First-principles data

When RuK₂Cl₄F₂ [C2/m, monoclinic] is calculated with r²SCAN, the electrons per atom (filled shells, K 3p) is 6.0, the band centre from the valence band top (filled shells, K 3p) is -12.50 eV, the electrons per atom (filled shells, Ru 4d) is 6.0, the band centre from the valence band top (filled shells, Ru 4d) is -3.43 eV, the electrons per atom (filled shells, Cl 3p) is 5.5 and the band centre from the valence band top (filled shells, Cl 3p) is -2.53 eV.
We ran r²SCAN on La3Rh9B2As [P-3m1] and found that its electrons per atom (filled shells, La 5d) is 2.0, its band centre from the Fermi level (filled shells, La 5d) is -2.61 eV, its electrons per atom (filled shells, La 4f) is 0.2, its band centre from the Fermi level (filled shells, La 4f) is -1.91 eV, its electrons per atom (filled shells, Rh 4d) is 8.3 and its band centre from the Fermi level (filled shells, Rh 4d) is -2.28 eV.